Calculations on hexagonal W2GeC [No. 194] with optB88-vdW yield a lowest optical phonon at the zone centre (negative if imaginary) of 52.92 cm⁻¹.
With r2SCAN meta-GGA, we obtain for Co2RhNi3Mg6 [Immm] (+2% biaxial strain in the (001) plane) a lowest optical phonon at the zone centre (negative if imaginary) of 78.80 cm⁻¹.
With MACE-MPA-0 (machine-learned potential), we obtain for tetragonal ordered Cd0.2Hg0.4Zn0.4S [No. 119] (fixed CdHg2Zn2Se5 cell) a lowest optical phonon at the zone centre (negative if imaginary) of 21.00 cm⁻¹.
With r2SCAN meta-GGA, we obtain for orthorhombic GaLiSeS [No. 24] ((001) in-plane biaxial strain of -1.5%) a lowest optical phonon at the zone centre (negative if imaginary) of 89.42 cm⁻¹, a mean electronic relative permittivity of 5.005 and a long-wavelength refractive index (mean over directions) of 2.237.
Calculations on tetragonal GaV4Ge [No. 123] with DFT (PBEsol) yield a lowest optical phonon at the zone centre (negative if imaginary) of 135.9 cm⁻¹, a resistivity from phonons at 300 K (in the basal plane) of 25.86 μΩ cm, a resistivity from phonons at 300 K (along c) of 71.59 μΩ cm, an electron-phonon coupling constant λ of 0.283 and an electrons' mean free path at 300 K of 4.768 nm.
Calculations on monoclinic ordered In0.5Ga0.25Al0.25P0.75Sb0.25 [No. 8] ((001) in-plane biaxial strain of -2%) with PET-OMAD-S (machine-learned potential) yield a lowest optical phonon at the zone centre (negative if imaginary) of 49.22 cm⁻¹.
With MEAM (force field), we obtain for monoclinic Ni10CoMn [No. 12] a lowest optical phonon at the zone centre (negative if imaginary) of 150.6 cm⁻¹.
Calculations on monoclinic InNaTe2 [No. 5] with PET-MAD-S 1.6 (machine-learned potential) yield a lowest optical phonon at the zone centre (negative if imaginary) of 46.60 cm⁻¹.
With DFT-LDA, we obtain for tetragonal CaPb2SbBr2Cl [No. 123] a lowest optical phonon at the zone centre (negative if imaginary) of 15.78 cm⁻¹.
Calculations on orthorhombic Sc4Sb2AsTe [No. 65] (fixed Sc4Bi2AsTe cell) with r2SCAN meta-GGA yield a lowest optical phonon at the zone centre (negative if imaginary) of 76.53 cm⁻¹.
Calculations on trigonal CdSr2Br6 [No. 162] (P = 1.5 GPa) with rVV10 yield a lowest optical phonon at the zone centre (negative if imaginary) of -29.02 cm⁻¹.
With optB88-vdW, we obtain for trigonal InCaSiH [No. 156] (fixed CaInGeH cell) a lowest optical phonon at the zone centre (negative if imaginary) of 114.3 cm⁻¹.
Calculations on RuS2 [P42/mnm] with DFT (PBEsol) yield a lowest optical phonon at the zone centre (negative if imaginary) of -53.43 cm⁻¹.
With r2SCAN meta-GGA, we obtain for trigonal AlBP2 [No. 156] a lowest optical phonon at the zone centre (negative if imaginary) of 88.28 cm⁻¹.
Calculations on trigonal ordered TiS0.5Se1.25Te0.25 [No. 156] (fixed Hf4S2Se5Te cell) with rVV10 yield a lowest optical phonon at the zone centre (negative if imaginary) of -48.20 cm⁻¹.
With DFT (PBEsol), we obtain for Tl2MgF4 [I4/mmm] a lowest optical phonon at the zone centre (negative if imaginary) of 36.43 cm⁻¹, a mean electronic relative permittivity of 3.571, a long-wavelength refractive index (mean over directions) of 1.890 and a birefringence (extraordinary less ordinary index) of -0.055.
With DFT (PBEsol), we obtain for monoclinic MoTaTi2C4 [No. 10] a lowest optical phonon at the zone centre (negative if imaginary) of 141.5 cm⁻¹, an electron-phonon coupling constant λ of 0.682 and an electrons' mean free path at 300 K of 4.090 nm.
With MACE-MPA-0 (machine-learned potential), we obtain for orthorhombic In2GaZnAu4La2 [No. 21] a lowest optical phonon at the zone centre (negative if imaginary) of 31.42 cm⁻¹.
With r2SCAN+D3(BJ), we obtain for AlPSiS [P3m1] a lowest optical phonon at the zone centre (negative if imaginary) of 98.71 cm⁻¹.
With r2SCAN+rVV10, we obtain for rhombohedral Ga2Se2Te [No. 166] ((0001) in-plane biaxial strain of -0.5%) a lowest optical phonon at the zone centre (negative if imaginary) of -42.31 cm⁻¹.
With r2SCAN meta-GGA, we obtain for monoclinic ZnAg2GeS3Te [No. 8] a lowest optical phonon at the zone centre (negative if imaginary) of 43.87 cm⁻¹.
With GFN1-xTB (tight binding), we obtain for monoclinic WNbSe4 [No. 10] a lowest optical phonon at the zone centre (negative if imaginary) of -126.1 cm⁻¹.
Calculations on BaPtSe [P63/mmc] with DFT (PBEsol) yield a lowest optical phonon at the zone centre (negative if imaginary) of 49.24 cm⁻¹.
Calculations on Au2In2Sb [P-3m1] (-3% uniaxial strain along [11-20]) with r2SCAN meta-GGA yield a lowest optical phonon at the zone centre (negative if imaginary) of 47.36 cm⁻¹.
Calculations on rhombohedral WTi4 [No. 166] with HSE06 hybrid DFT yield a lowest optical phonon at the zone centre (negative if imaginary) of -75.25 cm⁻¹.
Calculations on tetragonal AgPdLu2 [No. 123] with HSE06 hybrid DFT yield a lowest optical phonon at the zone centre (negative if imaginary) of 64.99 cm⁻¹.
Calculations on KRb2InCl6 [R-3] (on the lattice of Cs2KInCl6) with r2SCAN meta-GGA yield a lowest optical phonon at the zone centre (negative if imaginary) of 30.88 cm⁻¹, a mean electronic relative permittivity of 2.449, a long-wavelength refractive index (mean over directions) of 1.565 and a birefringence (extraordinary less ordinary index) of 0.011.
Calculations on CdI2-type silicon disulfide ([11-20] axis strained uniaxially by -1%) with PET-OMat-S+D3(BJ) (machine-learned potential) yield a lowest optical phonon at the zone centre (negative if imaginary) of 229.8 cm⁻¹.
With SevenNet-0 (machine-learned potential), we obtain for AuAl [Pnma] (remark: doubtful: it relaxed to a cell whose proportions differ from the given one's by over 8%) a lowest optical phonon at the zone centre (negative if imaginary) of 40.97 cm⁻¹.
Calculations on Mg4Au2In [R-3m] with DFT (PBEsol) yield a lowest optical phonon at the zone centre (negative if imaginary) of 52.98 cm⁻¹.
With MACE-MPA-0 (machine-learned potential), we obtain for monoclinic PbAuNaSe2 [No. 13] a lowest optical phonon at the zone centre (negative if imaginary) of 34.69 cm⁻¹.
Calculations on orthorhombic NiV2 [No. 69] ((010) in-plane biaxial strain of +2%) with r2SCAN meta-GGA yield a lowest optical phonon at the zone centre (negative if imaginary) of 146.2 cm⁻¹.